Crystal, Symmetry, System, Theory, Remark, Result
zinc-blende InP, F-43m, "Re on In's site, in its lowest form at each charge", DD-r2SCAN, -, "V_rel (q = +2, E_F = VBM) -6.6 Å3; V_rel (q = +2, E_F = CBM) 21.5 Å3; dE_f/dε_∥ ((001) biaxial strain, tension positive, charge state +2, E_F = E_VBM) 27 meV/%; dE_f/dε (uniaxial stress ∥ [110], tensile ε > 0, q = +2, E_F = E_VBM) 13 meV/%"
wurtzite GaN, P63mc, "Li on Ga's site next to Si on Ga's site, in its lowest form at each charge", r2SCAN meta-GGA, not checked against measurements, "relaxation volume of the defect with charge 0 -3.7 Å3; formation energy sensitivity to equibiaxial tensile strain in the (001) plane for the defect with charge 0, ∂E_form/∂ε 39 meV/%; strain sensitivity of the defect formation energy under [100] uniaxial tensile stress, signed minimum over orientations (q = 0) 10 meV/%; strain sensitivity of the defect formation energy under [100] uniaxial tensile stress, signed maximum over orientations (q = 0) 15 meV/%"
α-Al2O3, R-3c, "C on Al's site next to Ca on Al's site, in its lowest form at each charge", DD-r2SCAN, not checked against measurements, "V_rel (q = -1, E_F = VBM) 14.3 Å3; V_rel (q = -1, E_F = CBM) 6.2 Å3"
w-aluminum nitride, -, "pair made of Be on the Al site and S on the N site, charge-state-specific ground-state geometry", r2SCAN meta-GGA, not checked against measurements, "relaxation volume of the defect with charge 0 6.9 Å3; formation energy sensitivity to equibiaxial tensile strain in the (001) plane for the defect with charge 0, ∂E_form/∂ε -142 meV/%; strain sensitivity of the defect formation energy under [100] uniaxial tensile stress, signed minimum over orientations (q = 0) -59 meV/%; strain sensitivity of the defect formation energy under [100] uniaxial tensile stress, signed maximum over orientations (q = 0) -34 meV/%"
zinc-blende GaAs, F-43m, "Se on As's site next to Si on As's site, in its lowest form at each charge", HSE06 hybrid DFT, -, "relaxation volume of the defect with charge 0 2.3 Å3; minimum dE_f/dε over defect orientations for biaxial tensile strain in the (001) plane, charge state 0 -13 meV/%; biaxial strain coefficient of the defect formation energy ((001) plane, tensile positive), highest value over all orientations, charge state 0 -9 meV/%; strain sensitivity of the defect formation energy under [110] uniaxial tensile stress, signed minimum over orientations (q = 0) -7 meV/%; strain sensitivity of the defect formation energy under [110] uniaxial tensile stress, signed maximum over orientations (q = 0) -4 meV/%"
HfO2, Pca21, "C on O's site next to Sc on Hf's site, in its lowest form at each charge", HSE06 hybrid DFT, not checked against measurements, "V_rel (q = +3, E_F = VBM) 8.7 Å3; V_rel (q = +3, E_F = CBM) 12.9 Å3; dE_f/dε_∥ ((001) biaxial strain, tension positive, charge state +3, E_F = E_VBM) -170 meV/%; dE_f/dε (uniaxial stress ∥ [100], tensile ε > 0, q = +3, E_F = E_VBM) -83 meV/%"
diamond-cubic germanium, Fd-3m, "substitutional Rh dopant, charge-state-specific ground-state geometry", r2SCAN meta-GGA, the spin is unsure, "V_rel (q = -1, E_F = VBM) -3.9 Å3; V_rel (q = -1, E_F = CBM) -11.4 Å3; biaxial strain coefficient of the defect formation energy ((001) plane, tensile positive), lowest value over all orientations, charge state -1, Fermi energy at the valence-band edge -47 meV/%; upper bound over defect orientations of the formation energy change per unit tensile biaxial strain in the (001) plane, charge -1, Fermi level at VBM 58 meV/%; strain sensitivity of the defect formation energy under [110] uniaxial tensile stress, signed minimum over orientations (q = -1, Fermi level at VBM) -104 meV/%; max ∂E_form/∂ε for [110] uniaxial stress, tension positive, maximum taken over orientations, charge state q = -1, ε_F = VBM 58 meV/%"
α-quartz SiO2, P3221, "N on O's site next to interstitial Na, in its lowest form at each charge", DD-r2SCAN, not checked against measurements, "relaxation volume of the defect with charge 0 22.4 Å3; formation energy sensitivity to equibiaxial tensile strain in the (001) plane for the defect with charge 0, ∂E_form/∂ε -121 meV/%; strain sensitivity of the defect formation energy under [100] uniaxial tensile stress, signed minimum over orientations (q = 0) -87 meV/%; strain sensitivity of the defect formation energy under [100] uniaxial tensile stress, signed maximum over orientations (q = 0) -4 meV/%"
4H-silicon carbide, P63mc, "pair made of Al on the Si site and a C vacancy, charge-state-specific ground-state geometry", HSE06 hybrid DFT, the spin is unsure; not checked against measurements, "V_rel (q = -1, E_F = VBM) 0.8 Å3; V_rel (q = -1, E_F = CBM) 0.5 Å3; dE_f/dε_∥ ((001) biaxial strain, tension positive, charge state -1, E_F = E_VBM) 144 meV/%; strain sensitivity of the defect formation energy under [100] uniaxial tensile stress, signed minimum over orientations (q = -1, Fermi level at VBM) 23 meV/%; max ∂E_form/∂ε for [100] uniaxial stress, tension positive, maximum taken over orientations, charge state q = -1, ε_F = VBM 125 meV/%"
Zr, P63/mmc, "C trapped at a vacancy, C next to 6 Zr", r2SCAN meta-GGA, "rough, from a coarse k-mesh", relaxation volume -0.7 Å3
silicon-I, -, "pair made of a substitutional Bi dopant and a substitutional Pt dopant, charge-state-specific ground-state geometry", HSE06 hybrid DFT, the spin is unsure, "relaxation volume of the defect with charge 0 13.8 Å3; minimum dE_f/dε over defect orientations for biaxial tensile strain in the (001) plane, charge state 0 -194 meV/%; biaxial strain coefficient of the defect formation energy ((001) plane, tensile positive), highest value over all orientations, charge state 0 -38 meV/%; strain sensitivity of the defect formation energy under [110] uniaxial tensile stress, signed minimum over orientations (q = 0) -152 meV/%; strain sensitivity of the defect formation energy under [110] uniaxial tensile stress, signed maximum over orientations (q = 0) 15 meV/%"
bromellite (beryllium oxide), -, "pair made of B on the Be site and F on the O site, charge-state-specific ground-state geometry", DD-r2SCAN, not checked against measurements, "relaxation volume of the defect with charge 0 5.1 Å3; formation energy sensitivity to equibiaxial tensile strain in the (001) plane for the defect with charge 0, ∂E_form/∂ε -138 meV/%; strain sensitivity of the defect formation energy under [100] uniaxial tensile stress, signed minimum over orientations (q = 0) -139 meV/%; strain sensitivity of the defect formation energy under [100] uniaxial tensile stress, signed maximum over orientations (q = 0) 48 meV/%"
rutile SnO2, P42/mnm, "Al on Sn's site next to Ga on Sn's site, in its lowest form at each charge", DD-r2SCAN, the pair may not be bound; not checked against measurements, "V_rel (q = -2, E_F = VBM) -10.4 Å3; V_rel (q = -2, E_F = CBM) -27.7 Å3; dE_f/dε_∥ ((001) biaxial strain, tension positive, charge state -2, E_F = E_VBM) 113 meV/%; dE_f/dε (uniaxial stress ∥ [100], tensile ε > 0, q = -2, E_F = E_VBM) 22 meV/%"
zinc-blende GaSb, F-43m, "Ga on Sb's site next to Ga on Sb's site, in its lowest form at each charge", HSE06 hybrid DFT, not checked against measurements, "V_rel (q = -2, E_F = VBM) -11.0 Å3; V_rel (q = -2, E_F = CBM) -60.0 Å3; biaxial strain coefficient of the defect formation energy ((001) plane, tensile positive), lowest value over all orientations, charge state -2, Fermi energy at the valence-band edge 20 meV/%; upper bound over defect orientations of the formation energy change per unit tensile biaxial strain in the (001) plane, charge -2, Fermi level at VBM 87 meV/%; strain sensitivity of the defect formation energy under [110] uniaxial tensile stress, signed minimum over orientations (q = -2, Fermi level at VBM) -4 meV/%; max ∂E_form/∂ε for [110] uniaxial stress, tension positive, maximum taken over orientations, charge state q = -2, ε_F = VBM 88 meV/%"
beta-Ga2O3, C2/m, "Ca on Ga's site next to a vacancy of Ga, in its lowest form at each charge", HSE06 hybrid DFT, not checked against measurements, "V_rel (q = -1, E_F = VBM) 12.0 Å3; V_rel (q = -1, E_F = CBM) 4.6 Å3"
HfZrO4, Pc, "La on Zr's site next to Y on Hf's site, an ordered alloy, in its lowest form at each charge", r2SCAN meta-GGA, the pair may not be bound; not checked against measurements, "V_rel (q = -2, E_F = VBM) 22.0 Å3; V_rel (q = -2, E_F = CBM) 17.8 Å3; dE_f/dε_∥ ((001) biaxial strain, tension positive, charge state -2, E_F = E_VBM) -378 meV/%; dE_f/dε (uniaxial stress ∥ [100], tensile ε > 0, q = -2, E_F = E_VBM) -60 meV/%"